ωB97M-V//r2SCAN+rVV10 with a CCSD(T) cluster correction predicts that the reaction O-SiMe2(NMe2)* + H2 → O-SiHMe2* + HNMe2 (co-reactant's ligand exchange; following O-H* + SiMe2(NMe2)2 → O-SiMe2(NMe2)* + HNMe2; the grafted Si is bonded to one O of the surface) on α-cristobalite SiO2(101) with 4.9 single silanols per nm² (1.63 nm² cell) (remark: r2SCAN+rVV10 missed its lab check on barriers) has an activation barrier (from the adsorbed state) of 2.24 eV, a transition-state energy (relative to the separated reactants) of 2.16 eV and a reverse barrier (from the adsorbed products) of 1.48 eV.

ωB97M-V//r2SCAN+rVV10 predicts that the reaction O-H* + SiMe2(nOct)(NMe2) → O-SiMe2(nOct)* + HNMe2 (SiMe2(nOct)(NMe2) = (dimethylamino)dimethyl(octyl)silane) on amorphous Al2O3 film surface with an areal OH density of 7.2/nm² (cell footprint 2.22 nm²) (remark: r2SCAN+rVV10 missed its lab check on barriers; a lower path may exist; crowded by its periodic images; one patch of a glass that a learned potential made; the slab has a lower form) has an activation barrier (from the adsorbed state) of 1.34 eV.